Calculated properties

Compound, Case, Theory, Remark, Total energy (enthalpy under pressure) referenced to AbA BcB stacking [meV per unit cell], Interlayer distance between facing atomic planes [Å]
"2L WS2 (R-type, midpoint of the AbA BcB → AbA CaC path)", "under a normal load of 1 GPa, stacking sequence read from the bottom, uppercase = anion", r²SCAN+rVV10, not checked against measurements, 19.28, 3.117